DFT results

crystal; system; method; remark; result
MFM capacitor at V = 0 (film: Pca21 HfO2 (111), both electrodes: Ru (0001)); 6 cation planes thick, hcp Ru strained to fit the film, abrupt single-domain model, polarization counted from cubic fluorite, with 1 O removed for each outermost cation at its top interface; r2SCAN+rVV10; not checked against measurements; "difference in average electron barrier height of the two interfaces (polarization up minus down) -0.31 eV; energy asymmetry between the polar states, E(P_up) − E(P_down) 0.28 J m-2; top-electrode voltage needed to cancel the built-in energy bias between the two polarities, to first order -0.44 V"
ferroelectric t-PbZr0.5Ti0.5O3(001) (P4mm) between (001)-oriented vanadium plates with no voltage across them; 16 cation planes thick, ending in (Zr,Ti)O2 below and PbO above, ordered alloy, bcc V strained to fit the film, single domain; r2SCAN+rVV10; "not checked against measurements; the electrode is strained by up to 5.3%; a band edge is near the Fermi level in r2SCAN+rVV10, so carriers may spill into the film; an interface reacted; carriers spilled into the film in r2SCAN+rVV10, so barriers and fields reflect a pinned band edge, not the interface"; difference in average electron barrier height of the two interfaces (polarization up minus down) -0.07 eV
MFM capacitor at V = 0 (film: Pca21 Hf0.5Zr0.5O2 (001), both electrodes: TiN (111) with Ti termination); 8 cation planes thick, ordered alloy, rock-salt TiN strained to fit the film, abrupt single-domain model, polarization counted from cubic fluorite, with Ru in place of the metal of the electrode's first plane at its top interface; PBEsol on r2SCAN+rVV10 geometries; not checked against measurements; "difference in average electron barrier height of the two interfaces (polarization up minus down) 0.95 eV; energy asymmetry between the polar states, E(P_up) − E(P_down) -1.19 J m-2"
WZ Al0.67Sc0.33N(0001) between (0001)-oriented ruthenium plates with no voltage across them; 8 cation planes thick, ordered alloy with zigzag chains of the rarer cation, hcp Ru strained to fit the film, abrupt single-domain model, with 2/3 N added for each outermost cation at its top interface; LDA on r2SCAN+rVV10 geometries; not checked against measurements; "difference in average electron barrier height of the two interfaces (polarization up minus down) -0.21 eV; energy asymmetry between the polar states, E(P_up) − E(P_down) -1.90 J m-2"
a shorted capacitor of wurtzite AlN (0001) between Pt(111) electrodes; 8 cation planes thick, fcc Pt strained to fit the film, abrupt single-domain model, with 1/3 H added for each outermost cation at its top interface; RPBE on r2SCAN+rVV10 geometries; "not checked against measurements; an electrode reconstructed"; "difference in average electron barrier height of the two interfaces (polarization up minus down) 0.01 eV; energy asymmetry between the polar states, E(P_up) − E(P_down) 0.82 J m-2"
a shorted capacitor of polar (Pca21) Hf0.5Zr0.5O2 (001) between Ta-ended TaN(111) electrodes; 8 cation planes thick, ordered alloy, rock-salt TaN strained to fit the film, abrupt single-domain model, polarization counted from cubic fluorite, with 1 O added for each outermost cation at its top interface; PBEsol on r2SCAN+rVV10 geometries; "not checked against measurements; an electrode reconstructed"; "difference in average electron barrier height of the two interfaces (polarization up minus down) -0.40 eV; energy asymmetry between the polar states, E(P_up) − E(P_down) 0.39 J m-2"
a shorted capacitor of polar (Pca21) Hf0.5Zr0.5O2 (001) between Si-ended CoSi2(001) electrodes; 8 cation planes thick, ordered alloy, fluorite-type CoSi2 strained to fit the film, abrupt single-domain model, polarization counted from cubic fluorite, with 1 O added for each outermost cation at its top interface; TASK on r2SCAN+rVV10 geometries; "not checked against measurements; the electrode is strained by up to 5.1%; an electrode reconstructed"; difference in average electron barrier height of the two interfaces (polarization up minus down) -0.17 eV